{"formula": "FeRuP3 (iron ruthenium phosphide)", "sg": "No. 12", "xc": "r2SCAN+rVV10", "ρ [g/cc]": 6.01, "ΔE vs. competing phases [meV/atom]": 213, "cohesive energy Ec [eV per atom]": 4.85, "density of states at the Fermi level [per eV per atom]": 0.23}
{"formula": "BiSe2", "sg": "P21/m", "case": "no spin", "xc": "r2SCAN+rVV10", "ρ [g/cc]": 7.83, "cohesive energy Ec [eV per atom]": 2.90, "density of states at the Fermi level [per eV per atom]": 0.16}
{"formula": "KV3Te3 (potassium vanadium telluride)", "sg": "No. 11", "case": "spin-unpolarized", "xc": "r2SCAN+rVV10", "ρ [g/cc]": 5.43, "cohesive energy Ec [eV per atom]": 3.96, "density of states at the Fermi level [per eV per atom]": 0.597}
{"formula": "Al2Si2O7", "sg": "No. 2", "xc": "r²SCAN", "ρ [g/cc]": 4.08, "ΔE vs. competing phases [meV/atom]": 125, "cohesive energy Ec [eV per atom]": 6.34, "lab value": "Al2Si2O7 (metakaolinite): density 2.6 g/cm³ (298 K)"}
{"formula": "Ag2HfSiO5", "sg": "No. 33", "xc": "r²SCAN", "ρ [g/cc]": 7.31, "ΔE vs. competing phases [meV/atom]": 44, "cohesive energy Ec [eV per atom]": 5.75}
{"formula": "SnIr2O7 (tin iridium oxide)", "sg": "No. 14", "xc": "r2SCAN+rVV10", "ρ [g/cc]": 9.25, "ΔE vs. competing phases [meV/atom]": 139, "cohesive energy Ec [eV per atom]": 4.91}
{"formula": "Cu2Mg2O3 (copper magnesium oxide)", "sg": "No. 12", "xc": "r²SCAN", "ρ [g/cc]": 4.10, "ΔE vs. competing phases [meV/atom]": 170, "cohesive energy Ec [eV per atom]": 4.57}
{"formula": "Ra2BaWO6 (radium barium tungsten oxide)", "sg": "No. 225", "xc": "r²SCAN", "ρ [g/cc]": 8.14, "ΔE vs. competing phases [meV/atom]": 17, "cohesive energy Ec [eV per atom]": 5.82}
{"formula": "Sr2LaGaS5 (strontium lanthanum gallium sulfide)", "sg": "No. 62", "xc": "r²SCAN", "ρ [g/cc]": 4.09, "ΔE vs. competing phases [meV/atom]": 38, "cohesive energy Ec [eV per atom]": 4.81}
{"formula": "WN2", "sg": "P63/mmc", "xc": "r²SCAN", "ρ [g/cc]": 9.79, "cohesive energy Ec [eV per atom]": 5.56, "density of states at the Fermi level [per eV per atom]": 0.226, "lab value": "WN2 (phase not stated): density 7.7 g/cm³ (298 K)"}
{"formula": "Hf3O7", "sg": "C2/m", "xc": "r2SCAN+rVV10", "ρ [g/cc]": 9.23, "ΔE vs. competing phases [meV/atom]": 55, "cohesive energy Ec [eV per atom]": 7.43}
{"formula": "SrZn2Te2O7", "sg": "No. 5", "xc": "r²SCAN", "ρ [g/cc]": 5.15, "cohesive energy Ec [eV per atom]": 4.09}
{"formula": "intermetallic MoCo", "sg": "No. 11", "xc": "r²SCAN", "ρ [g/cc]": 9.57, "ΔE vs. competing phases [meV/atom]": 137, "cohesive energy Ec [eV per atom]": 5.04, "density of states at the Fermi level [per eV per atom]": 0.69}
{"formula": "Ga2Ge7 (gallium germanide)", "sg": "No. 194", "xc": "r²SCAN", "ρ [g/cc]": 5.31, "ΔE vs. competing phases [meV/atom]": 180, "cohesive energy Ec [eV per atom]": 3.47, "density of states at the Fermi level [per eV per atom]": 0.24}
{"formula": "YMgRh2IrZn", "sg": "No. 156", "xc": "r²SCAN", "ρ [g/cc]": 10.01, "ΔE vs. competing phases [meV/atom]": 118, "cohesive energy Ec [eV per atom]": 4.75, "density of states at the Fermi level [per eV per atom]": 0.46}
{"formula": "Mn5Fe2O8", "sg": "P1", "xc": "r2SCAN+U", "ρ [g/cc]": 5.19, "ΔE vs. competing phases [meV/atom]": 68}